Calculated properties

TiIrCoAl in F4̄3m, Mn dopant on an Ir site, 1 out of 8
functional: AM05
density of states within about 0.4 eV of the Fermi level: 0.541 states/eV per atom
spin polarisation near the Fermi level: 32.33 %
net spin moment of the cell: 6.073 μB
largest spin moment on one atom: 0.804 μB

Ta₅B₂Ge in Fmmm, Zr dopant on a Ta site (4-fold site), 1 out of 20
functional: r2SCAN meta-GGA
density of states within about 0.4 eV of the Fermi level: 0.358 states/eV per atom

MoAl₄ in Cm, Bi dopant on an Al site (site 1 of 7), 2.08% Bi doping
functional: optPBE-vdW
density of states within about 0.4 eV of the Fermi level: 0.299 states/eV per atom

Hf₂Cr₃Mn in R3̄m, neutral missing Hf atom, 24 atoms per supercell
functional: SCAN+rVV10
density of states within about 0.4 eV of the Fermi level: 0.929 states/eV per atom

CrB-type ScSi, Be dopant on a Si site, 3.12% Be doping
functional: r2SCAN meta-GGA
density of states within about 0.4 eV of the Fermi level: 0.497 states/eV per atom

TaMo₂RuGe₈ in Pm, neutral missing Ge atom (site 4 of 8), 24 atoms per supercell
functional: HISS
density of states within about 0.4 eV of the Fermi level: 0.279 states/eV per atom

Sr3Pd7Al2 in C2/m, neutral Sr vacancy (16-fold site), 36-atom cell
functional: DFT (PBEsol)
density of states within about 0.4 eV of the Fermi level: 0.377 states/eV per atom

Zr₃Ti₄NiSi₈ in Pm
functional: r2SCAN+SOC
density of states within about 0.4 eV of the Fermi level: 0.445 states/eV per atom